* gaseous IrBr(CO)3⁻, doublet, anion of: bromotricarbonyliridium: ωB97X-D3(BJ) widest C–Ir–C angle 158 degrees